CsFePO4 in P21 by r2SCAN+U -> formation enthalpy -2.32 eV/atom
KTlTcF6 in P-31c by DFT-r2SCAN -> formation enthalpy -2.56 eV/atom
Zn12In in I4/mmm by DFT-r2SCAN -> formation enthalpy 0.07 eV/atom
RbLa2CuS4 in Cmcm by r2SCAN+rVV10 -> formation enthalpy -1.96 eV/atom
MgTi2Pt2CuZn2 in P-4m2 by DFT-r2SCAN -> formation enthalpy -0.56 eV/atom
SrTcH9 in P63/mmc by DFT-r2SCAN -> formation enthalpy -0.27 eV/atom
RbBi3O4I2 in Amm2 by DFT-r2SCAN -> formation enthalpy -1.30 eV/atom
Li2CdPb in Fm-3m by DFT-r2SCAN -> formation enthalpy -0.30 eV/atom